{"formula": "6-layer WS2 slab with layer registry AbA BcB CaC AbA BcB AbA, anions in capitals", "case": "sites labeled bottom to top, uppercase for anions and lowercase for cations", "xc": "optB86b-vdW", "remark": "not checked against measurements", "spacing between the facing atomic planes of layers 1 and 2 (from the bottom) [Å]": 3.067, "spacing between the facing atomic planes of layers 2 and 3 (from the bottom) [Å]": 3.066, "spacing between the facing atomic planes of layers 3 and 4 (from the bottom) [Å]": 3.065, "spacing between the facing atomic planes of layers 4 and 5 (from the bottom) [Å]": 3.065, "spacing between the facing atomic planes of layers 5 and 6 (from the bottom) [Å]": 3.067}